Simulation summary

LAK with a full core hole on r2SCAN geometries predicts that an O atom (neighbours Zn at 1.92 Å (which has 4 O), Zn at 2.11 Å (5 O), In at 2.12 Å (6 O), In at 2.16 Å (6 O)) in a-InGaZnO4 at a low density of 5.24 g/cm³ (quenched, defect-free, sample ID 2, 1 eV broadening applied, energy calibrant: measured ZnO peak) (remark: not checked against measurements; a learned potential made the glass) has a peak cross-section of the O K-edge absorption (1st of 4 peaks) of 1.10 Mb, a peak cross-section of the O K-edge absorption (2nd of 4 peaks) of 0.76 Mb, a peak cross-section of the O K-edge absorption (3rd of 4 peaks) of 0.58 Mb and a peak cross-section of the O K-edge absorption (4th of 4 peaks) of 0.36 Mb. PBE0-D3(BJ)//ωB97X-D3(BJ) predicts that gaseous BH3(py) (name: trihydrido(pyridine)boron) (remark: not checked against measurements) has a vertical ionization energy of 9.45 eV, an adiabatic ionization energy of 8.26 eV, a vertical electron affinity of 0.27 eV, an adiabatic electron affinity of 0.59 eV and an anion vertical detachment energy of 0.67 eV. CCSD(T)//ωB97X-D3(BJ) predicts that the reaction TaI2(g) + e⁻ → TaI(g) + I⁻(g) (remark: not checked against measurements; a ground state's spin is unsure) has a thermochemical threshold energy at 0 K of 1.06 eV. B3LYP-D4/C-PCM predicts that Si–O bond cleavage in Si(OSiH3)(OH)2-OSiH3 (a cluster model of SiO2) by HF in aqueous solution (no further explicit waters, etchant at 1 mol/L, associative path) (remark: this method missed its lab check) has a Gibbs energy rise at 25 °C (between the two points that set ωB97M-V's barrier) of 108.1 kJ/mol. r2SCAN+rVV10//rev-vdW-DF2 predicts that F adlayer on the Rh(211) surface (slab area 1.07 × 10⁻¹⁴ cm² per cell) (remark: the slab's lower magnetic state isn't used) has a mean formation energy per adsorbate (16.9 per nm², against F2(g)) of -2.59 eV. HSE06 on r2SCAN geometries gives InP (space group F-43m) doped with 7.3×10²⁰ cm⁻³ Mg occupying 3.7% of the In sublattice (periodic doping, neutral charge state, lattice vectors held at pristine r2SCAN+rVV10 values, SOC off) (remark: not checked against measurements) a Fermi level below the valence band edge (undoped host with as many holes in jellium) of 0.211 eV. rev-vdW-DF2 predicts that an adlayer of atomic C on Hf/N-terminated HfN(100) (1.03 nm² cell) (remark: not checked against measurements; the program warned about an electronic state) has a mean formation energy per adsorbate (1.0 per nm², against CH4(g) and H2(g)) of 2.64 eV, a mean formation energy per adsorbate (3.9 per nm², against CH4(g) and H2(g)) of 2.49 eV and a mean formation energy per adsorbate (5.8 per nm², against CH4(g) and H2(g)) of 2.73 eV. r2SCAN+rVV10 gives HfCl4 adsorbed on hydroxylated β-Ga2O3(010) with 5.8 terminal OH and 5.8 bridging OH per nm² (non-dissociative adsorption, θ = 0.73 nm⁻²) (remark: not checked against measurements) an adsorption energy (negative if bound) of -2.52 eV. PBE0-D4//rev-vdW-DF2 gives solid Ga(hfac)3 (molecular crystal, space group P21/c, 4 formula units per primitive cell, hypothetical packing copied from the Cr analogue) (remark: the same calculation in rev-vdW-DF2 missed its lab check on differences between like compounds) a static sublimation energy (no vibrations) of 108.1 kJ/mol, a sublimation enthalpy at 298 K of 102.6 kJ/mol and a D4 dispersion part of the static sublimation energy of 127.1 kJ/mol. ωB97M-V//ωB97X-D3(BJ) gives the gas-phase dissociation GeMe3(SiH3)⁺ → GeMe2(SiH3) + CH3⁺ (remark: not checked against measurements) a dissociation energy at 0 K of 4.51 eV. optB88-vdW on rev-vdW-DF2 geometries predicts that an ordered monolayer of the aminosilane C12H29NSi (O-H* + R-SiMe2(NMe2) → O-SiMe2R* + HNMe2, R = octyl) on hydroxylated α-Al2O3(0001) slab with 15.3 bridging OH per nm² of surface (2.56 molecules/nm², 2 per cell) (remark: not checked against measurements) has a reaction energy per molecule (from the uncoated surface and the gas, negative if favourable) of -1.09 eV. HSE06 hybrid DFT predicts that a Hf_i center in diamond cubic Si (charge 0, spin 1, about C3v symmetry, nucleus: Si with 4 Si at 2.33 to 2.35 Å, 4.54 Å from the atom with the most spin, mean of 6 alike) (remark: the ground state is unsure; sensitive to the k-mesh) has a net spin on the atom (in its Voronoi cell) of 0.010 electrons, a net s spin on the atom (in its PAW sphere) of 0.002 electrons and a net d spin on the atom (in its PAW sphere) of 0.001 electrons. rev-vdW-DF2 predicts that SiCl3 adsorbed on Si-terminated HfSi(210) (axes b < c < a) has a shortest bond from adsorbate Si to surface Hf of 2.62 Å, a shortest bond from adsorbate Cl to surface Hf of 2.63 Å and a longest Cl-Si bond length within the adsorbate of 2.31 Å. PBEsol on r2SCAN+rVV10 geometries gives perovskite SrTiO3 with 1 Zr for Ti in 4 formula units ((001) film clamped to the lattice of LaNiO3, space group P4, pseudocubic axes a ≤ b) (remark: not checked against measurements; for one orientation of the dopants) a mean Born effective charge of Sr along a of 2.46 e, a mean Born effective charge of Sr along b of 2.46 e, a mean Born effective charge of Sr along c of 2.69 e, a mean Born effective charge of Zr along a of 6.52 e, a mean Born effective charge of Zr along b of 6.52 e and a mean Born effective charge of Zr along c of 6.01 e. CCSD(T)//ωB97X-D3(BJ) predicts that gaseous FeOCl (name: chlorooxoiron) (remark: not checked against measurements) has an anion vertical detachment energy of 2.55 eV. HISS predicts that interstitial Co in monoclinic HfO2 (P21/c) (net spin 1 μB at charge +2 and 2 μB at charge +1) has a mass-weighted displacement ΔQ between the charge states (+2/+1) of 2.16 amu^½ Å and a largest displacement of an atom between the charge states (+2/+1) of 0.15 Å.